DFT results

zincblende gallium monophosphide, Mo substituting for Ga; DD-RSH-CAM; dNN(Mo–P) at q = +1 2.36 Å; distance of the Mo atom from the lattice site, charge +1 0.09 Å; dNN(Mo–P) at q = 0 2.34 Å; distance of the Mo atom from the lattice site, charge 0 0.06 Å; dNN(Mo–P) at q = -1 2.31 Å; distance of the Mo atom from the lattice site, charge -1 0.00 Å